crystal	theory	electron-phonon contribution to the band gap temperature coefficient at 300 K (fixed lattice) [meV/K]	electron-phonon zero-point renormalization of the band gap (fixed lattice) [meV]	electron-phonon renormalization of the band gap at 300 K (fixed lattice) [meV]
2H-MoSeS	r2SCAN	-0.17	-34	-64